Calculated properties

When BaMgAgZn2 [Imm2, orthorhombic] is calculated with r²SCAN, the average volume of barium atoms by Bader partitioning is 28.1 Å³, the average volume of magnesium atoms by Bader partitioning is 9.3 Å³, the average volume of silver atoms by Bader partitioning is 31.8 Å³ and the average volume of zinc atoms by Bader partitioning is 25.9 Å³.